{"compound": "W (110), bare", "system": "reaction AlMe3 → AlMe2* + Me* (AlMe3 = trimethylaluminium) at a full inhibitor layer of butanethiol (bound by BuSH → C4H9* + S* + ½ H2; 2.7 per nm²), less one molecule per cell,, 1.48 nm² periodic slab, gas held at 10 Pa", "method": "transition-state theory on optB88-vdW//r2SCAN+rVV10", "remark": "not checked against measurements; from a constrained structure, not a true saddle; with estimated vibrations", "log10 of the first-order rate constant for reaction of the adsorbed species, in s⁻¹, at 250 °C": 12.7, "log10 of the reverse rate constant in s⁻¹ at 250 °C": 10.3, "base-10 logarithm of the per-site forward rate in s⁻¹ at 250 °C, assuming no reverse reaction": 4.4}
{"compound": "borophosphosilicate glass with three B and two P to 14 Si (modelled as Si28B6P4O75)", "system": "one Ne atom, at one cell's lowest site, centred 3.05 Å from the nearest atom of the undisturbed glass, closest contact Ne to O 3.05 Å", "method": "r2SCAN on r2SCAN+rVV10 geometries", "remark": "not checked against measurements; the glass is a bond-switching model", "dissolution energy (referenced to the free gas, negative if favorable) [eV]": -0.08}